According to r2SCAN meta-GGA, Hf<sub>3</sub>Nb<sub>7</sub>Cu<sub>4</sub> (P4/mmm, No. 123) has a largest atomic moment of 0.12 μB, a magnetisation of 0.02 T, a size of the spin polarisation at Fermi level of 1 % and a lead of parallel spins over the best other order of 9 meV per magnetic atom.

At the r2SCAN+rVV10 level, ZnZrO3 (R-3c) shows a volume of 11.9 Å³/atom.

At the Boltzmann equation in r2SCAN level, half-Heusler TiPtSn (F-43m, No. 216) (temperature: 300) shows a mean lattice thermal conductivity in r2SCAN at 300 K of 18.9 W/(m K), a lattice thermal conductivity in its worst direction at 300 K by the Boltzmann equation in r2SCAN of 18.92 W/(m K), a ratio of the best direction's lattice thermal conductivity to the worst's at 300 K by the Boltzmann equation in r2SCAN of 1.00, a mean width of the phonons, as a share of their frequency, at 300 K by the Boltzmann equation in r2SCAN of 0.54 % and a share of the lattice thermal conductivity that is tunnelling between modes at 300 K by the Boltzmann equation in r2SCAN of 0.40 %.

According to Eliashberg theory (on r2SCAN's linear response, with PBEsol's spin-orbit correction), TaMoNiB<sub>2</sub> (Imm2, No. 44) (spin-orbit: if heavy) has a superconducting temperature by isotropic Eliashberg theory in r2SCAN, with any correction for spin-orbit coupling of 0.0 K, a superconducting temperature by anisotropic Eliashberg theory in r2SCAN, with any correction for spin-orbit coupling of 0.0 K, an electron-phonon coupling λ of 0.31, a logarithmic mean energy of the phonons that couple of 31.7 meV, a Sommerfeld coefficient γ in r2SCAN, with any correction for spin-orbit coupling of 6.07 mJ/(mol K²) and a product of λ and the phonons' mean square energy in r2SCAN, with any correction for spin-orbit coupling of 521 meV².